DFT results

r2SCAN+rVV10 gives calcium- and silicon-codoped wurtzite GaN, with 25% and 25% of cation sites occupied, respectively (zero stress, one Ga24Ca12Si12N48 SQS supercell, coherent switching path through the planar layered-hexagonal structure) a mean travel of the anions relative to the cations of 1.198 Å and an effective charge of an anion over its travel of -3.04 e.
r2SCAN+rVV10 gives polar orthorhombic HfO2 (space group Pca2_1) with 6.25% of the cations replaced by Gd and 6.25% by Nb (0 GPa, one Hf28Gd2Nb2O64 quasirandom supercell, spatially uniform +P to −P switching, tetragonal pathway) a mean travel of the anions relative to the cations of 0.572 Å and an effective charge of an anion over its travel of -1.96 e.
r2SCAN+rVV10 gives Pca2_1 Hf0.5Zr0.5O2:Ge with 3.12% Ge on the cation sublattice and 1.56% uncompensated O vacancies on the O sublattice (σ = 0, one Zr16Hf15GeO63 SQS supercell, coherent polarization reversal with polar/spacer layer exchange) a mean travel of the anions relative to the cations of 0.535 Å and an effective charge of an anion over its travel of -1.95 e.
r2SCAN+rVV10 predicts that polar o-ZrO2 with 3.12% of the cations replaced by Ca and 1.56% of the O sites left vacant as compensation ((111) film, 0% biaxial strain, Zr31CaO63 SQS cell, homogeneous polarization switching via the tetragonal phase) has a mean travel of the anions relative to the cations of 0.531 Å and an effective charge of an anion over its travel of -1.98 e.
r2SCAN+rVV10 predicts that polar orthorhombic (Pca21) ZrO2 with Sc on 6.25% of the cation sites and compensating vacancies on 1.56% of the O sites ((001) film at +2% biaxial strain, one quasi-random Zr30Sc2O63 cell, uniform polarization reversal with the polar and spacer layers swapping roles) has a mean travel of the anions relative to the cations of 0.492 Å and an effective charge of an anion over its travel of -1.88 e.
r2SCAN+rVV10 predicts that polar o-Hf0.5Zr0.5O2 with 12.5% of the cations replaced by Sc and 3.12% of the O sites left vacant as compensation (σ = 0, one Hf14Zr14Sc4O62 SQS supercell, coherent polarization reversal with polar/spacer layer exchange) has a mean travel of the anions relative to the cations of 0.446 Å and an effective charge of an anion over its travel of -1.96 e.
r2SCAN+rVV10 gives wurtzite Al0.67Sc0.33N with In on 8.33% of the cation sites (stress-free, one quasi-random Al28Sc16In4N48 cell, uniform polarization reversal through the layered hexagonal structure) a mean travel of the anions relative to the cations of 1.088 Å and an effective charge of an anion over its travel of -3.01 e.
r2SCAN+rVV10 gives polar orthorhombic (Pca21) HfO2 with Zr on 50% of the cation sites, with the dopants filling adjacent cation planes in turn, normal to the polar phase's a axis (stress-free, Hf16Zr16O64 cell, uniform polarization reversal with the polar and spacer layers swapping roles) a mean travel of the anions relative to the cations of 0.575 Å and an effective charge of an anion over its travel of -1.96 e.
r2SCAN+rVV10 predicts that polar o-ZrO2 with 12.5% of the cations replaced by In and 3.12% of the O sites left vacant as compensation (stress-free, single Zr28In4O62 special quasirandom structure, collective polarization reversal through the Pbcm intermediate with oxygen crossing the cation planes) has a mean travel of the anions relative to the cations of 0.751 Å and an effective charge of an anion over its travel of -2.02 e.
r2SCAN+rVV10 gives polar orthorhombic (Pca21) Hf0.5Zr0.5O2 with Ca on 3.12% of the cation sites and compensating vacancies on 1.56% of the O sites ((001) film at +3% biaxial strain, one quasi-random Zr16Hf15CaO63 cell, uniform polarization reversal with oxygen crossing the cation planes, through Pbcm) a mean travel of the anions relative to the cations of 0.761 Å and an effective charge of an anion over its travel of -2.09 e.
r2SCAN+rVV10 predicts that polar o-Hf0.5Zr0.5O2 with 6.25% of the cations replaced by Y and 1.56% of the O sites left vacant as compensation (ε = 0% (biaxial), (111) film, Hf15Zr15Y2O63 SQS supercell, uniform P reversal, oxygen moving across the cation planes via a Pbcm structure) has a mean travel of the anions relative to the cations of 0.707 Å and an effective charge of an anion over its travel of -2.02 e.
r2SCAN+rVV10 gives polar orthorhombic (Pca21) HfO2 with Si on 6.25% of the cation sites and uncompensated vacancies on 3.12% of the O sites (stress-free, one quasi-random Hf30Si2O62 cell, uniform polarization reversal with the polar and spacer layers swapping roles) a mean travel of the anions relative to the cations of 0.454 Å and an effective charge of an anion over its travel of -1.96 e.
r2SCAN+rVV10 predicts that wurtzite GaN with Er on 25% of the cation sites (stress-free, one quasi-random Ga36Er12N48 cell, uniform polarization reversal through the layered hexagonal structure) has a mean travel of the anions relative to the cations of 1.205 Å and an effective charge of an anion over its travel of -3.00 e.
r2SCAN+rVV10 predicts that C-alloyed polar Pca2₁ ZrO2 with C on 6.25% of cation sites (0 GPa, one Zr30C2O64 quasirandom supercell, spatially uniform +P to −P switching, tetragonal pathway) (remark: the tetragonal structure is distorted) has a mean travel of the anions relative to the cations of 0.530 Å and an effective charge of an anion over its travel of -1.98 e.
r2SCAN+rVV10 gives polar orthorhombic HfO2 (space group Pca2₁) (-1% biaxially strained (111) film, homogeneous polarization reversal by polar/spacer layer interchange) a mean travel of the anions relative to the cations of 0.586 Å and an effective charge of an anion over its travel of -1.95 e.
r2SCAN+rVV10 predicts that polar o-ZrO2 with 3.12% of the cations replaced by Mg and 1.56% of the O sites left vacant as compensation ((111) film, 0% biaxial strain, Zr31MgO63 SQS cell, homogeneous polarization switching via the tetragonal phase) has a mean travel of the anions relative to the cations of 0.536 Å and an effective charge of an anion over its travel of -1.97 e.
r2SCAN+rVV10 predicts that polar o-ZrO2 with 18.8% of the cations replaced by Sc and 4.69% of the O sites left vacant as compensation (stress-free, single Zr26Sc6O61 special quasirandom structure, collective polarization reversal through the Pbcm intermediate with oxygen crossing the cation planes) (remark: a more distorted form of the stress-free polar phase is lower) has a mean travel of the anions relative to the cations of 0.758 Å and an effective charge of an anion over its travel of -1.99 e.
r2SCAN+rVV10 predicts that Ce-alloyed polar Pca2₁ Hf0.5Zr0.5O2 with Ce on 6.25% of cation sites ((001) film, -1% biaxial strain, Hf15Zr15Ce2O64 SQS cell, homogeneous polarization switching via the tetragonal phase) has a mean travel of the anions relative to the cations of 0.572 Å and an effective charge of an anion over its travel of -1.99 e.
r2SCAN+rVV10 gives charge-compensated La/Al co-doped polar orthorhombic ZrO2 (Pca2_1) with La on 3.12% and Al on 3.12% of cation sites and vacancies on 1.56% of O sites (stress-free, single Zr30LaAlO63 special quasirandom structure, collective polarization reversal through the Pbcm intermediate with oxygen crossing the cation planes) a mean travel of the anions relative to the cations of 0.714 Å and an effective charge of an anion over its travel of -2.00 e.
r2SCAN+rVV10 predicts that HfO2 (polar orthorhombic, No. 29) doped with Nb on 12.5% of cation sites and N on 6.25% of anion sites (σ = 0, one Hf28Nb4O60N4 SQS supercell, coherent polarization reversal with polar/spacer layer exchange) has a mean travel of the anions relative to the cations of 0.568 Å and an effective charge of an anion over its travel of -2.00 e.
r2SCAN+rVV10 predicts that Si-alloyed polar Pca2₁ ZrO2 with Si on 3.12% of cation sites (0 GPa, one Zr31SiO64 quasirandom supercell, spatially uniform +P to −P switching, tetragonal pathway) has a mean travel of the anions relative to the cations of 0.513 Å and an effective charge of an anion over its travel of -1.96 e.
r2SCAN+rVV10 predicts that polar orthorhombic (Pca21) Hf0.5Zr0.5O2 with Gd on 6.25% of the cation sites and compensating vacancies on 1.56% of the O sites ((111) film at +1% biaxial strain, one quasi-random Hf15Zr15Gd2O63 cell, uniform polarization reversal with the polar and spacer layers swapping roles) has a mean travel of the anions relative to the cations of 0.509 Å and an effective charge of an anion over its travel of -1.96 e.
r2SCAN+rVV10 predicts that polar o-HfO2 with 3.12% of the cations replaced by Sr and 1.56% of the O sites left vacant as compensation (ε = -3% (biaxial), (111) film, Hf31SrO63 SQS supercell, uniform P reversal, oxygen moving across the cation planes via a Pbcm structure) has a mean travel of the anions relative to the cations of 0.630 Å and an effective charge of an anion over its travel of -2.03 e.
r2SCAN+rVV10 gives polar orthorhombic (Pca21) HfO2 with Si on 6.25% of the cation sites ((111) film at 0% biaxial strain, one quasi-random Hf30Si2O64 cell, uniform polarization reversal with oxygen crossing the cation planes, through Pbcm) a mean travel of the anions relative to the cations of 0.813 Å and an effective charge of an anion over its travel of -2.05 e.